{"formula": "Ga3CuIn2O6", "sg": "#12", "case": "(001) biaxial strain, ε∥ = +3%, ε⊥ = 0", "xc": "MACE-MPA-0 (machine-learned potential)", "remark": "without LO-TO splitting", "highest zone-center phonon [cm⁻¹]": 546}
{"formula": "BiCd4", "sg": "#164", "xc": "DFT (r2SCAN)", "remark": "without LO-TO splitting", "highest zone-center phonon [cm⁻¹]": 133}
{"formula": "Ga5P4Sb", "sg": "Imm2", "case": "+1% biaxial strain in the (100) plane", "xc": "PET-MAD-S 1.6 (machine-learned potential)", "remark": "without LO-TO splitting", "highest zone-center phonon [cm⁻¹]": 366}
{"formula": "CuRh2Al", "sg": "Fm-3m", "xc": "hybrid DFT (HSE06)", "remark": "without LO-TO splitting", "highest zone-center phonon [cm⁻¹]": 301}
{"formula": "ordered Zr0.25Ti0.75S2", "sg": "#166", "case": "at 6 GPa", "xc": "GFN1-xTB (tight binding)", "remark": "without LO-TO splitting", "highest zone-center phonon [cm⁻¹]": 384}
{"formula": "Hf4S7Te", "sg": "Pm", "xc": "rVV10", "remark": "without LO-TO splitting", "highest zone-center phonon [cm⁻¹]": 318}
{"formula": "IrKS2", "sg": "#164", "case": "in the KIrSe2 lattice", "xc": "DFT (PBEsol)", "remark": "without LO-TO splitting", "highest zone-center phonon [cm⁻¹]": 302}
{"formula": "TiMoNi", "sg": "Fmmm", "xc": "DFT (PBEsol)", "remark": "without LO-TO splitting", "highest zone-center phonon [cm⁻¹]": 357}
{"formula": "Cs2MgH4", "sg": "I4/mmm", "case": "-0.8% uniaxial strain along [100]", "xc": "AM05", "remark": "without LO-TO splitting", "highest zone-center phonon [cm⁻¹]": 987}
{"formula": "InGaSSe", "sg": "P63mc", "xc": "vdW-DF", "remark": "without LO-TO splitting", "highest zone-center phonon [cm⁻¹]": 279}
{"formula": "CuPtAg", "sg": "#129", "case": "in the CoPtCu lattice", "xc": "hybrid DFT (HSE06)", "remark": "without LO-TO splitting", "highest zone-center phonon [cm⁻¹]": 289}
{"formula": "InCa2PN4", "sg": "#31", "xc": "MACE-MPA-0 (machine-learned potential)", "remark": "without LO-TO splitting", "highest zone-center phonon [cm⁻¹]": 865}
{"formula": "ordered HgS0.25Se0.75", "sg": "#160", "xc": "MACE-MPA-0 (machine-learned potential)", "remark": "without LO-TO splitting", "highest zone-center phonon [cm⁻¹]": 225}
{"formula": "ordered ZnCl1.5Br0.5", "sg": "#25", "xc": "DFT (LDA)", "remark": "without LO-TO splitting", "highest zone-center phonon [cm⁻¹]": 327}
{"formula": "CaMgAgY", "sg": "F-43m", "case": "+1.2% uniaxial strain along [110]", "xc": "DFT (r2SCAN)", "remark": "without LO-TO splitting", "highest zone-center phonon [cm⁻¹]": 228}
{"formula": "TiSi2C3", "sg": "#156", "case": "at 5 GPa", "xc": "DFT (r2SCAN)", "remark": "without LO-TO splitting", "highest zone-center phonon [cm⁻¹]": 916}
{"formula": "CuPd2Fe", "sg": "#123", "case": "under uniaxial strain of +1.5% in the [001] direction, other dimensions fixed", "xc": "DFT (PBEsol)", "remark": "without LO-TO splitting", "highest zone-center phonon [cm⁻¹]": 246}
{"formula": "Li2Sr2SiGe", "sg": "#99", "xc": "MACE-MPA-0 (machine-learned potential)", "remark": "without LO-TO splitting", "highest zone-center phonon [cm⁻¹]": 344}
{"formula": "Ga5NP3As", "sg": "#160", "xc": "DFT (PBEsol)", "remark": "without LO-TO splitting", "highest zone-center phonon [cm⁻¹]": 579}
{"formula": "Ta3Pd2", "sg": "I4/mmm", "case": "+1% biaxial strain in the (001) plane", "xc": "hybrid DFT (HSE06)", "remark": "without LO-TO splitting", "highest zone-center phonon [cm⁻¹]": 189}
{"formula": "Rb2N3I", "sg": "#127", "xc": "DFT (r2SCAN)", "remark": "without LO-TO splitting", "highest zone-center phonon [cm⁻¹]": 2184}
{"formula": "Nb5Cu", "sg": "#65", "xc": "DFT (PBEsol)", "remark": "without LO-TO splitting", "highest zone-center phonon [cm⁻¹]": 222}
{"formula": "Zn2Mg2S3Se", "sg": "#156", "xc": "hybrid DFT (HSE06)", "remark": "without LO-TO splitting", "highest zone-center phonon [cm⁻¹]": 387}
{"formula": "GeSi6C", "sg": "#160", "case": "under uniaxial strain of +2.4% in the [1-100] direction, other dimensions fixed", "xc": "PET-OMat-S (machine-learned potential)", "remark": "without LO-TO splitting", "highest zone-center phonon [cm⁻¹]": 722}